According to AM05, SrMo8C9 (space group R3m) (far pair) has a density of states within about 0.4 eV of the Fermi level of 0.490 states/eV per atom. At the r²SCAN level, a neutral copper-on-aluminum antisite defect in Rh2CuAl (space group P4/mmm) (32-atom cell) shows a density of states within about 0.4 eV of the Fermi level of 0.867 states/eV per atom. At the r²SCAN level, a neutral rhodium-on-platinum antisite defect (4-fold site) in Ca2RhPt3Sn4 (space group P-4m2) (30-atom cell) shows a density of states within about 0.4 eV of the Fermi level of 0.408 states/eV per atom. According to HSE, Al substituting for Ga (site 2 of 3) in La2NiGa8 (space group Cmmm) (1 in 24) has a density of states within about 0.4 eV of the Fermi level of 0.328 states/eV per atom.